DFT results

Task: estimate the DFT (PBE) result for tetragonal LaAgTi₂O₆ [P4/mmm] (+3.6% isotropic strain within the (001) plane) (remark: doubtful).
Answer: electron effective mass 0.71 m_e

Task: estimate the DFT (PBEsol) result for trigonal Zn₃S₂Se [P3m1] (+3% isotropic strain within the (0001) plane).
Answer: electron effective mass 0.13 m_e

Task: estimate the LDA (VWN) result for tetragonal PbAl₂HfO₆ [P4/mmm].
Answer: electron effective mass 0.49 m_e

Q: What does vdW-DF-C09 give for monoclinic In₃AlP₂As₂ [Cm] (+1% isotropic strain within the (001) plane)?
A: The electron effective mass is 0.05 m_e.

Q: What does DFT-LDA give for 3C-SiC [F-43m] (-1.2% uniaxial strain along [001])?
A: The electron effective mass is 0.30 m_e.
In the lab, unstrained SiC (3C, F-43m) shows an electron mass of 0.32 m_e (conductivity).

Q: What does DFT (PBEsol) give for In3Ga2AlN6 [P3m1] (remark: doubtful: the gap is so narrow that the bands may be inverted)?
A: The electron effective mass is 0.07 m_e.

Q: What does DFT-LDA give for monoclinic MnZnCl₂Br₂ [C2/m] (remark: doubtful)?
A: The electron effective mass is 1.39 m_e.

Q: What does DFT (PBE) give for Pb2TiHfO6 [Amm2] (remark: doubtful)?
A: The electron effective mass is 1.05 m_e.

Q: What does optB86b-vdW give for Hf3S4Se2 [P3m1]?
A: The electron effective mass is 0.54 m_e.

Q: What does WC give for trigonal PbCdSeTe [P3m1]?
A: The electron effective mass is 0.33 m_e.

Q: What does TASK give for SnPbSeTe [Pmn21] (at 6 GPa)?
A: The electron effective mass is 0.17 m_e.

Task: estimate the DFT (PBEsol) result for alpha-PbO2-type germanium dioxide.
Answer: electron effective mass 0.22 m_e

Task: estimate the DFT (r2SCAN) result for MnPb3Se2Te2 [Pm] (remark: not the ground state).
Answer: electron effective mass 0.21 m_e

Task: estimate the DFT (PBEsol) result for trigonal LiSrLaTi₃O₉ [P3m1].
Answer: electron effective mass 0.91 m_e

Task: estimate the RPBE result for a 2D form of zirconium nitride bromide (biaxially strained in plane by +1%).
Answer: electron effective mass 0.59 m_e

Task: estimate the DFT (r2SCAN) result for monoclinic SnGe₃O₄ [Pm].
Answer: electron effective mass 0.54 m_e

Q: What does PBE+D3(BJ) give for monoclinic Ga₅AlP₄As₂ [Cm]?
A: The electron effective mass is 0.13 m_e.

Task: estimate the PBE+D3(BJ) result for orthorhombic antimony telluride [Pnma] (+2.4% [001] uniaxial strain, lateral dimensions fixed).
Answer: electron effective mass 0.21 m_e

Task: estimate the GLLB-SC result for spinel CdY₂Se₄ [Fd3̄m] (strained +0.75% in shear between [110] and [001]).
Answer: electron effective mass 0.20 m_e

Task: estimate the GFN1-xTB (tight binding) result for orthorhombic HfTi₃O₈ [C222] (pressure: 16 GPa) (remark: doubtful).
Answer: electron effective mass 0.94 m_e

Q: What does vdW-DF give for rhombohedral AuSbS₂ [R3m]?
A: The electron effective mass is 0.09 m_e.

Q: What does DFT (r2SCAN) give for AlGaHfMoO8 [Cm] (+2.4% biaxial strain in the (010) plane)?
A: The electron effective mass is 2.05 m_e.

Task: estimate the DFT (PBEsol) result for hexagonal strontium zirconate [P6₃/mmc].
Answer: electron effective mass 0.64 m_e

Q: What does MS2 give for trigonal ScInGaN₃ [P3m1]?
A: The electron effective mass is 0.13 m_e.

Task: estimate the DFT (PBEsol) result for rhombohedral zirconium germanate [R3̄m].
Answer: electron effective mass 0.80 m_e

Task: estimate the DFT (PBE) result for GeSi3O8 [C2/m] (-0.5% biaxial strain in the (100) plane).
Answer: electron effective mass 0.42 m_e

Q: What does PBE+D3(BJ) give for orthorhombic AlB₅N₆ [Amm2]?
A: The electron effective mass is 0.65 m_e.

Task: estimate the DFT (PBE) result for trigonal titanium dioxide [P3₁21] (+0.5% uniaxial deformation along [112̄0]).
Answer: electron effective mass 1.19 m_e
In experiments on unstrained TiO2 (anatase, I41/amd), the electron mass is 1 m_e (smallest effective mass, slightly oxygen-deficient).

Q: What does WC give for rhombohedral Tl₃AsS₃ [R3m] (pressure: 1.5 GPa)?
A: The electron effective mass is 0.25 m_e.

Q: What does DFT (PBE) give for orthorhombic PbHg₄S₅ [Imm2] (-2% isotropic strain within the (100) plane)?
A: The electron effective mass is 0.53 m_e.

Task: estimate the DFT (PBE) result for Si2TeO3 [C2].
Answer: electron effective mass 0.50 m_e

Q: What does DFT (PBE) give for LiMgAlF6 [P-31c]?
A: The electron effective mass is 0.57 m_e.